{"compound": "Ge₆Lu₄Ru₇", "space_group": "No. 229", "system": "r²SCAN geometry", "method": "r2SCAN meta-GGA", "mean Fermi velocity vF [×10⁵ m/s]": 2.58}
{"compound": "Hg₄Pt", "space_group": "No. 229", "system": "r²SCAN geometry", "method": "r2SCAN meta-GGA", "mean Fermi velocity vF [×10⁵ m/s]": 7.39}
{"compound": "Cu₂MgY₂", "space_group": "No. 127", "system": "r²SCAN geometry", "method": "r2SCAN with spin–orbit coupling", "mean Fermi velocity vF [×10⁵ m/s]": 3.88}
{"compound": "Ga₂Y", "space_group": "No. 191", "system": "r²SCAN geometry", "method": "r2SCAN with spin–orbit coupling", "remark": "the lattice has imaginary phonons at 295 K in one or more functionals", "mean Fermi velocity vF [×10⁵ m/s]": 7.29}
{"compound": "Pt2Al", "space_group": "Pmma", "system": "r2SCAN structure, axes b < c < a", "method": "r2SCAN meta-GGA", "mean Fermi velocity vF [×10⁵ m/s]": 3.76}
{"compound": "AlB2-type B₂V", "system": "r²SCAN geometry", "method": "r2SCAN meta-GGA", "mean Fermi velocity vF [×10⁵ m/s]": 5.63}
{"compound": "YMgZn", "space_group": "P-62m", "system": "r2SCAN structure", "method": "r2SCAN with spin–orbit coupling", "mean Fermi velocity vF [×10⁵ m/s]": 4.10}
{"compound": "AgSiY", "space_group": "No. 189", "system": "r²SCAN geometry", "method": "r2SCAN meta-GGA", "mean Fermi velocity vF [×10⁵ m/s]": 3.43}
{"compound": "In₂LiRh", "space_group": "No. 225", "system": "r²SCAN geometry", "method": "DFT (PBEsol)", "mean Fermi velocity vF [×10⁵ m/s]": 9.29}
{"compound": "La₃Pd₅Si", "space_group": "No. 74", "system": "r²SCAN meta-GGA geometry, axes labelled b, c, a from longest to shortest", "method": "r2SCAN meta-GGA", "mean Fermi velocity vF [×10⁵ m/s]": 3.30}
{"compound": "Ge₂Pt₃", "space_group": "No. 63", "system": "r²SCAN meta-GGA geometry, axes labelled b, c, a from longest to shortest", "method": "HSE06 hybrid DFT", "mean Fermi velocity vF [×10⁵ m/s]": 8.87}
{"compound": "CaNiGe2", "space_group": "Cmcm", "system": "r2SCAN structure, axes c < a < b", "method": "LAK", "mean Fermi velocity vF [×10⁵ m/s]": 6.75}
{"compound": "A15 SnTa₃", "system": "r²SCAN geometry", "method": "r2SCAN meta-GGA", "mean Fermi velocity vF [×10⁵ m/s]": 3.39}
{"compound": "H₄Ti₂Zr", "space_group": "No. 227", "system": "r²SCAN geometry", "method": "LAK", "remark": "its Fermi surface is small, so slight doping could change this greatly", "mean Fermi velocity vF [×10⁵ m/s]": 3.20}
{"compound": "NbO", "space_group": "Pm-3m", "system": "r2SCAN structure", "method": "DFT (PBEsol)", "mean Fermi velocity vF [×10⁵ m/s]": 6.23}
{"compound": "BaIn₂", "space_group": "No. 74", "system": "r2SCAN-relaxed structure, a < b < c", "method": "LAK", "mean Fermi velocity vF [×10⁵ m/s]": 5.99}
{"compound": "MoZn₇", "space_group": "No. 225", "system": "r²SCAN geometry", "method": "DFT (PBEsol)", "mean Fermi velocity vF [×10⁵ m/s]": 5.70}
{"compound": "AuCu3-type YSn3", "space_group": "Pm-3m", "system": "r2SCAN structure", "method": "r2SCAN with spin–orbit coupling", "mean Fermi velocity vF [×10⁵ m/s]": 10.2}
{"compound": "Hf₉Ni₁₁", "space_group": "No. 87", "system": "r²SCAN geometry", "method": "r2SCAN with spin–orbit coupling", "mean Fermi velocity vF [×10⁵ m/s]": 2.52}
{"compound": "CuSr", "space_group": "No. 194", "system": "r²SCAN geometry", "method": "r2SCAN with spin–orbit coupling", "remark": "without dispersion, so weakly bound layers or chains may lie too far apart", "mean Fermi velocity vF [×10⁵ m/s]": 6.31}
{"compound": "Ge₃Hf₅", "space_group": "No. 193", "system": "r²SCAN geometry", "method": "HSE06 hybrid DFT", "mean Fermi velocity vF [×10⁵ m/s]": 5.29}
{"compound": "BaMg2Pb2", "space_group": "P4/nmm", "system": "r2SCAN structure", "method": "DFT (PBEsol)", "mean Fermi velocity vF [×10⁵ m/s]": 10.1}
{"compound": "YCuSb2", "space_group": "P4/nmm", "system": "r2SCAN structure", "method": "r2SCAN meta-GGA", "mean Fermi velocity vF [×10⁵ m/s]": 9.88}
{"compound": "Cu₄Pd", "space_group": "No. 84", "system": "r²SCAN geometry", "method": "DFT (PBEsol)", "mean Fermi velocity vF [×10⁵ m/s]": 7.61}